DFT results

We ran r2SCAN meta-GGA on alpha-O3SiSr in C2/c, no. 15 and found that its ωLO,max is 1147 cm-1.

When BiMgO(PO4) in P21/c is calculated with r2SCAN meta-GGA, the ωLO,max is 1130 cm-1.

We ran r2SCAN meta-GGA on Ag2Ba2F2SSe in P4mm, no. 99 and found that its ωLO,max is 345 cm-1.

When AsMgPSr2 in Cmc21, no. 36 is calculated with r2SCAN and r2SCAN+rVV10, the ωLO,max is 358 cm-1.

We ran r2SCAN meta-GGA on LaP5 in P21/m, no. 11 and found that its ωLO,max is 496 cm-1.

We ran r2SCAN and r2SCAN+rVV10 on B2 ClCs and found that its ωLO,max is 166 cm-1. Experimentally, ClCs (Pm-3m) has a zone-centre LO phonon of 165 cm⁻¹ (ClCs type, infrared reflectivity oscillator fit).

When SrWON2 in Pca21 is calculated with r2SCAN meta-GGA, the ωLO,max is 1032 cm-1.

When Ca2O4Ti in Fddd, no. 70 is calculated with r2SCAN meta-GGA, the ωLO,max is 821 cm-1.

When GeO8P2Sr in C2/c, no. 15 is calculated with r2SCAN meta-GGA, the ωLO,max is 1230 cm-1.

When Nb2O8TiZn in P2, no. 3 is calculated with r2SCAN meta-GGA, the ωLO,max is 850 cm-1.

When MnNaO6Si2 in C2/c, no. 15 is calculated with r2SCAN+U and HSE06, the ωLO,max is 1152 cm-1.

We ran r2SCAN and r2SCAN+rVV10 on CdGeTe4Tl2 in I-42m, no. 121 and found that its ωLO,max is 225 cm-1.